Within DFT (LDA), Re3N(11-20) in P-6m2 (film thickness 8.4 Å) is found to have a WF of 5.0 eV. Experimentally, Ca2N (R-3m) has a work function of 2.6 eV (plane perpendicular to the anionic electron layer). dicalcium nitride(11-20) in R-3m (film thickness 8.9 Å) was studied in DFT-PBEsol, where its WF equals 2.4 eV. Within DFT-r2SCAN, the (010) surface of Ti2CN in Cmmm (4.2 Å film) (remark: doubtful) is found to have a WF of 3.1 eV. Within r2SCAN+rVV10, Ti2BC(100) in P2_1/m (film thickness 4.4 Å) is found to have a WF of 3.3 eV.